Simulation summary

| compound | system | theory | remark | ∫(ρ↑ − ρ↓) dV over the atom's Voronoi cell [electrons] |
|---|---|---|---|---|
| ferroelectric orthorhombic HfO2 | F atom occupying an O lattice site paired with a La atom occupying a Hf lattice site (F_O–La_Hf), charge +1, spin 1/2, on the O site with 3 Hf at a mean 2.10 Å, about C1 symmetry, nucleus: Hf with 7 O at 2.02 to 2.26 Å, 2.1 Å from the atom with the most spin | DD-PBE0 on HSE06 geometries | a lower, rearranged state exists; the electron may be partly the host's own | -0.012 |